r2SCAN+rVV10 gives perovskite-type BaZrO3 ((111) layer biaxially strained by +2%, R-3c space group, pseudocubic axes a, b, c sorted from shortest to longest) (remark: this method missed its lab check; r2SCAN+rVV10 missed a lab check of how strain shifts anatase's soft mode) a wavenumber of the soft transverse optical phonon polarised along a of 92 cm^-1, a soft-mode frequency (E ∥ b) of 92 cm^-1, a soft-mode frequency along the c axis of 92 cm^-1, a fractional soft-mode contribution to ε_ion along a of 0.43, a fractional soft-mode contribution to ε_ion along b of 0.33 and a Δε_soft/ε_ion along c of 0.33.

r2SCAN+rVV10 predicts that a freestanding ZrO2 membrane with (100) faces and 6 cation layers, derived from the monoclinic P21/c polymorph (relaxed in-plane lattice parameters, as-cut surface areas, clean surfaces) (remark: not checked against measurements; the k-mesh can miss a band edge) has a VBM depth below the mean vacuum level of the two faces of 7.56 eV, an average electron affinity (EA) of the top and bottom surfaces of 3.59 eV and a calculated E_g (counting any surface states) of 3.96 eV.

r2SCAN+rVV10 gives a free-standing (11-20)-cut membrane of corundum-structured Al2O3 (R-3c) comprising 6 cationic layers (lattice allowed to relax in the film plane, areas evaluated as cut, nothing adsorbed, axes of the 4.8 × 4.8 × 13.0 Å cell) (remark: not checked against measurements) an interlayer spacing between cation layers 1 and 2 (numbered from the surface, averaged over both faces) of 2.367 Å, an interlayer spacing between cation layers 2 and 3 (numbered from the surface, averaged over both faces) of 2.389 Å and an interlayer spacing between cation layers 3 and 4 (numbered from the surface, averaged over both faces) of 2.384 Å.

r2SCAN gives a Ga atom (with a share of the trapped electrons; neighbours O at 1.88, 1.88, 1.90, 2.07 and 2.09 Å; nearest metal In at 2.93 Å; 2.24 Å from the defect) at an O vacancy (charge 0; the missing O was bonded to 3 In and 1 Ga; nearest metals In at 1.7 Å, In at 2.2 Å, Ga at 2.2 Å, In at 2.3 Å and Ga at 3.5 Å) in amorphous form of InGaZnO4 (remark: such values missed their lab check; a learned potential made the glass; it may ionize in a larger cell) a ⁷¹Ga quadrupolar coupling constant C_Q of -19.5 MHz and an asymmetry parameter of the nuclear quadrupole interaction of 0.58.

DD-PBE0 predicts that N on O's site in amorphous Ga-Zn oxide (Ga:Zn = 2:1) (at an O site originally bonded to Ga at 1.85 Å, Ga at 1.90 Å, Ga at 1.90 Å) (remark: a learned potential made the glass; not checked against measurements, and a related check on crystals missed; a single hole may be bound too weakly; one site in one model) has an effective correlation energy U of -0.43 eV.

RPBE predicts that [1-210] symmetric tilt grain boundary with (20-23) boundary plane in hcp Hf (remark: not checked against measurements) has a work of separation of 2.77 J m⁻².

RPBE predicts that migration of the carbon interstitial in orthorhombic NiSi (space group Pnma) (path: the lowest for long-range travel along one line) (remark: a rival form or path lies close; not checked against measurements) has an activation volume for migration (positive when the barrier increases with pressure) of 2.0 Å^3, a dE_m/dε for in-plane biaxial strain, (001) plane (ε > 0 in tension) of -67 meV/% and a change in migration barrier per unit tensile strain, uniaxial stress along [100] of -85 meV/%.

LDA gives orthorhombic Pca2₁ HfO2 (coherently strained (111) film, -3% biaxial, single ferroelectric domain, 1-axis long, 3-axis parallel to the fluorite-referenced polarization) (remark: not checked against measurements) a d33,f (clamped film, out-of-plane) of -2.71 pm/V.

PBEsol gives cubic rocksalt (B1) Al0.75Sc0.25N doped with silicon on 18.8% of the cation sites, charge-balanced by vacancies on 6.25% of the cation sites (fully relaxed, single Al24Sc12Si9N48 SQS) (remark: the same calculation in r2SCAN+rVV10 missed its lab check) a relative energy (wurtzite phase = 0) of 128.6 meV per formula unit.

PBEsol + Boltzmann transport with a constant mean free path gives BaMg2 (space group P63/mmc) (r2SCAN structure) (remark: the same calculation in r2SCAN missed its lab check; so anisotropic that a polycrystal's value can lie far from the mean) an apparent carrier concentration from the magnitude of the mean Hall coefficient at 295 K of 0.955 ×10²² cm⁻³ and a μ_H/λ at 295 K (mean free path λ in nm) of 2.84 cm² V⁻¹ s⁻¹.

r2SCAN gives an O atom (bonded to 4 In; 3.06 Å from the defect) at interstitial H (charge +1; as a hydroxyl; nearest metals In at 2.5 Å, In at 2.6 Å, In at 2.7 Å, In at 2.8 Å and In at 3.0 Å) in amorphous form of In2O3 (remark: such values missed their lab check; a learned potential made the glass) a ¹⁷O C_Q of 3.86 MHz and an asymmetry parameter of the nuclear quadrupole interaction of 0.22.

r2SCAN+rVV10 predicts that the band of the rock of NH2 bonded to Si (2 modes per cell) at the reacting site before the step N-H* + SiMe2(NMe2)2 → N-SiMe(NMe2)2* + CH4 on β-Si3N4(0001) with 6.0 NH2 and 6.0 NH per nm² (1.5 nm² cell) (remark: such values missed their lab check in r2SCAN+rVV10; less sure, as it couples to atoms that were held) has an intensity-weighted band centre (harmonic) of 882 cm^-1 and a harmonic frequency ω of the deuterated analog (D for H) of 708 cm^-1.